1. trigonal Zn₃SSe₂ [P3m1]: GGA-PBEsol ΔE_f -0.7 eV/atom
2. tetragonal SrAu₂ZnSn [I4̄m2]: LDA volume per atom 22 Å³ per atom
3. cubic CrSn₄ [Im3̄m], constrained to the CrAl₄ lattice: HSE lowest optical phonon frequency at Γ (imaginary shown as negative) -76.34 cm^-1
4. hexagonal RuRh₃ [P6̄m2]: AM05 density of states N(E) averaged over approximately E_F ± 0.2 eV 1.341 states/eV per atom, mean carrier speed at the Fermi energy 4.029 10⁵ m/s
5. rhombohedral Hf₂CS [R3̄m]: OFR2 (remark: doubtful: it includes the strain energy of another functional's geometry) ΔE_f -1.4 eV/atom
6. orthorhombic InPO₄ [Cmmm], +5.4% shear, axes [010] and [100]: HSE (remark: doubtful: two programs disagree under PBEsol) lowest optical phonon frequency at Γ (imaginary shown as negative) 41.67 cm^-1
7. rhombohedral Be₄HgS₅ [R3m]: GW (G0W0 from r²SCAN) calculated bandgap 2.3 eV
8. tetragonal Cd₂SeTe [P4̄m2], -0.75% uniaxial deformation along [001]: PBE0 calculated smallest valence-to-conduction band gap at the same k-point 1.769 eV
9. rhombohedral TaZrCrMo₃ [R3m]: HSE C44 66.41 GPa, ν_VRH 0.352, longitudinal sound speed in the polycrystalline material 5.704 km s⁻¹, S-wave velocity of the polycrystalline material 2.724 km s⁻¹, Debye temperature from elastic constants 357.6 K
10. tetragonal Be₂CuScTe₄ [I4̄2m]: SCAN (remark: doubtful: it includes the strain energy of another functional's geometry) ΔE_f -0.5 eV/atom
11. tetragonal CsAuS₂ [P4/mbm]: GGA-PBEsol Debye temperature from elastic constants 162.9 K
12. Cs2TiSe3 [Cmcm]: r²SCAN volume per atom 35 Å³ per atom
13. trigonal Ag₂RhO₂F [P3̄m1]: r²SCAN (remark: doubtful) m_h* (harmonic average over directions) 0.769 m0
14. SrHfPt [P4/nmm]: MS0 ΔE_f -0.8 eV/atom
15. monoclinic ZrTiSe₂Te₂ [P2/m]: PET-OMat-S (machine-learned potential) (remark: doubtful: it includes the strain energy of another functional's geometry) ΔE_f -1.0 eV/atom
16. orthorhombic PdZn₃ [Cmcm]: SG4 ΔE_f -0.3 eV/atom